Q: What does r2SCAN meta-GGA give for a (310)-oriented surface of Zr<sub>4</sub>PtAl intermetallic (space group I422)?
A: The γ<sub>surf</sub> is 1.83 J m-2.

Task: estimate the r2SCAN meta-GGA result for a (001)-oriented surface of yttrium silicide (YSi<sub>3</sub>) (space group I4/mmm).
Answer: γ<sub>surf</sub> 1.13 J m-2

Task: estimate the r2SCAN meta-GGA result for a (010)-oriented surface of barium yttrium iron oxide (BaYFe<sub>2</sub>O<sub>5</sub>) (space group Pmma).
Answer: γ<sub>surf</sub> 0.72 J m-2

Task: estimate the r2SCAN meta-GGA result for a (130)-oriented surface of PdAuPb intermetallic (space group Cmcm).
Answer: γ<sub>surf</sub> 0.60 J m-2

Q: What does r2SCAN meta-GGA give for a (22-1)-oriented surface of magnesium beryllium telluride (MgBe<sub>2</sub>Te<sub>3</sub>) (space group Cc)?
A: The γ<sub>surf</sub> is 0.49 J m-2.

Q: What does r2SCAN+rVV10 give for a (211)-oriented surface of strontium copper nitride (Sr<sub>2</sub>CuN<sub>2</sub>) (space group I4/mmm)?
A: The γ<sub>surf</sub> is 0.98 J m-2.

Task: estimate the r2SCAN meta-GGA result for a (101)-oriented surface of Zn<sub>32</sub>O<sub>16</sub>TeSe<sub>15</sub> (space group I-4).
Answer: γ<sub>surf</sub> 0.62 J m-2

Task: estimate the r2SCAN meta-GGA result for a (02-21)-oriented surface of calcium zirconate (space group R3c).
Answer: γ<sub>surf</sub> 1.55 J m-2

Task: estimate the r2SCAN meta-GGA result for a (110)-oriented surface of ZrCu intermetallic (space group Cm).
Answer: γ<sub>surf</sub> 1.73 J m-2

Q: What does r2SCAN meta-GGA give for a (101)-oriented surface of WPd<sub>3</sub> intermetallic (space group I4/mmm)?
A: The γ<sub>surf</sub> is 2.33 J m-2.

Q: What does r2SCAN meta-GGA give for a (110)-oriented surface of ThPt<sub>2</sub>Zn<sub>4</sub> intermetallic (space group P4<sub>2</sub>/mnm)?
A: The γ<sub>surf</sub> is 1.26 J m-2.

Q: What does r2SCAN meta-GGA give for the (118) surface of NdGaSb2 (space group I-42d)?
A: The γ<sub>surf</sub> is 0.74 J m-2.

Q: What does r2SCAN meta-GGA give for the (10-11) surface of Li2BaMg(PO4)2 (space group P-3)?
A: The γ<sub>surf</sub> is 0.84 J m-2.

Task: estimate the r2SCAN+rVV10 result for a (111)-oriented surface of yttrium aluminum oxide (Y<sub>3</sub>AlO) (space group Pm-3m).
Answer: γ<sub>surf</sub> 1.34 J m-2

Task: estimate the r2SCAN meta-GGA result for a (11-22)-oriented surface of titanium nickel germanide (Ti<sub>2</sub>Ni<sub>3</sub>Ge) (space group P6<sub>3</sub>/mmc).
Answer: γ<sub>surf</sub> 2.17 J m-2

Q: What does r2SCAN+rVV10 give for the (10-11) surface of CaAl5 (space group P6/mmm)?
A: The γ<sub>surf</sub> is 1.02 J m-2.